We ran DFT (PBEsol) on a Cd_Mn center in TiMnRhSn in F-43m (substituted fraction x = 1/8) (remark: doubtful) and found that its total magnetization of the cell is 0.251 Bohr magnetons and its maximum spin magnetic moment on a single atom is 0.061 Bohr magnetons. We ran DFT (r2SCAN) on Cu substituting for Pt (next to 4 Mn and 8 Pt) in YMnPt6 in P4/mmm (1 in 24) (remark: doubtful) and found that its total magnetization of the cell is 18.65 Bohr magnetons. We ran r2SCAN+rVV10 on Sb substituting for Mo in W3MoSe4Te4 in P-6m2 (1 in 4) (remark: doubtful) and found that its total magnetization of the cell is 0.133 Bohr magnetons and its maximum spin magnetic moment on a single atom is 0.039 Bohr magnetons. When a Te_Ta center in orthorhombic lanthanum orthotantalate (substituted fraction x = 1/4) is calculated with r2SCAN+D3(BJ), the total magnetization of the cell is 1 Bohr magnetons and the maximum spin magnetic moment on a single atom is 0.182 Bohr magnetons. We ran DFT (r2SCAN) on C substituting for N (next to 3 Al and 1 Ga) in In2Ga3Al2N7 in Cm (1 in 21) and found that its total magnetization of the cell is 1 Bohr magnetons and its maximum spin magnetic moment on a single atom is 0.446 Bohr magnetons. When a Si_N center (next to 3 Mg and 2 Ta) in Mg2TaN3 in C2/c (substituted fraction x = 1/24) is calculated with HLE16, the total magnetization of the cell is 1.002 Bohr magnetons and the maximum spin magnetic moment on a single atom is 0.294 Bohr magnetons. We ran PBEsol+U on Zn substituting for Li in LiVPO5 in Pnma (1 in 4) and found that its total magnetization of the cell is 5 Bohr magnetons and its maximum spin magnetic moment on a single atom is 1.399 Bohr magnetons. When an As_S center (site 7 of 7) in MgZn6S7 in R3m (substituted fraction x = 1/21) is calculated with DFT (PBEsol), the total magnetization of the cell is 1 Bohr magnetons and the maximum spin magnetic moment on a single atom is 0.325 Bohr magnetons.